compound  space group  theory  result
FrGdHgS3  Cmcm  HSE06  computed direct band gap 2.93 eV; computed band gap in the presence of spin-orbit coupling 2.90 eV
monoclinic Mg4MnO5  C2/m, monoclinic  HSE06  computed direct band gap 4.29 eV
orthorhombic RbTlS  Pnma, orthorhombic  HSE06  computed direct band gap 2.45 eV; computed band gap in the presence of spin-orbit coupling 2.27 eV; computed lowest direct bandgap including spin-orbit interaction 2.35 eV
CuAsTe3  Cmc21  r2SCAN+rVV10  computed direct band gap 0.28 eV; computed band gap in the presence of spin-orbit coupling 0.00 eV